First-principles data

r2SCAN meta-GGA predicts that the neutral N vacancy (V_N) in CrBa₃N₃ (P6₃/m, No. 176) (N-rich regime) has a unrelaxed formation energy of 3.46 eV.

r2SCAN meta-GGA gives Bi3InO6 (R-3) an electron polaron mass of 2.0 m_e.

GW (G0W0 from r²SCAN) predicts that ZnCd₂MgO₄ (Imma, No. 74) has a theoretical band gap of 2.3 eV.

r²SCAN + SOC predicts that ordered MnSe₁.₅S₀.₅ (P-3m1, No. 164) has a magnetic anisotropy constant of 0.63 MJ/m³, a magnetic anisotropy energy of 0.24 meV per magnetic atom, a magnetic anisotropy field of 2.7 T, a magnetic hardness parameter of 1.54 and a bound on the energy product of 67 kJ/m³.

r2SCAN meta-GGA gives TaIr₂Si (Cmcm, No. 63) a field gradient's asymmetry (Si) of 0.29.

r2SCAN meta-GGA gives InP(110) covered by MoN an interface energy of -0.01 J/m².

r2SCAN meta-GGA gives Hf₈C₂O (C2/m, No. 12) a shear modulus of 77.4 GPa and a universal anisotropy index of 1.1.

r2SCAN meta-GGA gives IrZr₂CaO₈ (Cmmm, No. 65) a field gradient Vzz (Ir) of 15.3 ×10²¹ V/m², a field gradient's asymmetry (Ir) of 0.40, a quadrupole coupling size (Ir) of 302 MHz and a highest NQR line (Ir) of 155 MHz.

HSE06 + SOC gives hafnium silicon selenide (HfSiSe) (P4/nmm, No. 129) a undoped conductivity over relaxation time (c, 300 K) of 35 ×10¹⁸ per Ω m s.

r²SCAN+U predicts that SnPtMnO₆ (P4₂nm, No. 102) (at 300 kelvin) has a lattice thermal conductivity (a) of 19 W/(m K), a lattice thermal conductivity (b) of 19 W/(m K) and a lattice thermal conductivity (c) of 24 W/(m K).

r2SCAN meta-GGA gives UCoRbS₃ (Cmcm, No. 63) a mean Bader charge (Rb) of 0.84 e, a mean Bader charge (Co) of 0.63 e, a mean Bader charge (U) of 2.01 e and a mean Bader charge (S) of -1.16 e.

r²SCAN+rVV10 gives gold-197 Mössbauer spectra of AuBa₆As₂ (C2/m, No. 12) a quadrupole splitting (Au) of 2.20 mm/s, a field gradient Vzz (Au) of 20.4 ×10²¹ V/m² and a field gradient's asymmetry (Au) of 0.31.